Calculated properties

formula, symmetry, system, theory, remark, electronic density of states near the Fermi level (within about 0.2 eV) [states/eV per atom]
SrPb, Cmcm, "(010) surface, 6.1 Å film", GGA-PBE, -, 0.430
NbO2, C2/m, "(001) surface, 18.9 Å film", r²SCAN, -, 0.361
antimony, -, "(0001)-oriented film, ca. 15 Å thick, outermost antimony exchanged for germanium", LDA (VWN), doubtful, 0.568
MoVTi2N2, #44, -, r²SCAN, -, 0.649